Calculations on Ga₂Mg₃Sr₃ [Pnma] with r2SCAN yield a nearest neighbours (Mg–Ga) of 2.83 Å, a nearest neighbours (Sr–Ga) of 3.37 Å and a nearest neighbours (Sr–Mg) of 3.38 Å.
With r2SCAN, we obtain for O₁₇P₆Sr₂ [P2₁] a mean Bader basin volume (Sr) of 17.3 Å³, a mean Bader basin volume (P) of 2.9 Å³ and a mean Bader basin volume (O) of 16.4 Å³.
Calculations on NaLiZn2Cl6 [C2/c] with r2SCAN with spin–orbit coupling yield a valence spin splitting of 0.00 meV, a valence spin splitting coefficient α of 0.00 eV Å, a conduction spin splitting of 0.00 meV and a conduction spin splitting coefficient α of 0.00 eV Å.
With r2SCAN, we obtain for Rh₃V [Pmmn] a plasma frequency of 4.20 eV, a rms Fermi velocity of 3.35 ×10⁵ m/s, a resistivity times mean free path of 10.2 ×10⁻¹⁶ Ω m², a lowest plasma frequency of 3.71 eV, a highest plasma frequency of 4.63 eV and a resistivity times mean free path along best axis of 8.86 ×10⁻¹⁶ Ω m².